Calculated properties

Within r2SCAN+SOC, Zr3Pd4 (space group R-3, rhombohedral) (r2SCAN structure) is found to have a ballistic conductance per area (across the (0001) plane) of 0.434 ×10¹⁵ S/m², a ballistic conductance per area (across the (10-10) plane) of 0.303 ×10¹⁵ S/m², a ballistic conductance per area (across the (11-20) plane) of 0.301 ×10¹⁵ S/m² and a ballistic conductance per area (across the (10-11) plane) of 0.412 ×10¹⁵ S/m².